Compound & Case & Method & Remark & Surface energy [J/m2] \\
\hline
double perovskite Ba$_2$CaTeO$_6$ & (110) surface plane, film thickness 8.9 Å & MS0 & doubtful: it includes the strain energy of another functional's geometry & 1.21 \\
γ-TaNO & (001) surface plane, film thickness 12.8 Å & PBEsol & - & 1.26 \\